DFT results

According to PBE0-D3(BJ), the gas-phase reaction AuMe3(PH3) → AuMe3 + PH3 has an Au-L bond length in the reactant (L = leaving ligand, bound through P) of 2.320 Å, a total Mayer-Wiberg bond order to the leaving ligand of 0.38, a relaxed stretching force constant of the bond being broken of 145 N/m, a total Bader charge of the departing ligand in the reactant complex of 0.31 e and a vertical bond dissociation energy, electronic energy only of 149 kJ mol⁻¹.